DFT results

We ran HSE06 on r2SCAN geometries on an In atom (with a share of the trapped electrons; neighbours O at 2.13, 2.15, 2.24, 2.31 and 2.52 Å; nearest metal In at 2.87 Å; 5.05 Å from the defect) at interstitial H (charge -1; as a hydroxyl; nearest metals Ga at 2.4 Å, Ga at 2.4 Å, Zn at 2.6 Å, Zn at 3.1 Å and Zn at 3.1 Å) in InGaZnO4 (amorphous) (remark: such values missed their lab check, which had only other elements; a learned potential made the glass; metals trap two of the electrons, and in HSE06 such forms are almost never as stable as charge +1; includes a lasting rearrangement of the glass) and found that its indium-115 quadrupolar coupling C_Q is -272 MHz and its asymmetry parameter η of the electric field gradient tensor is 0.27.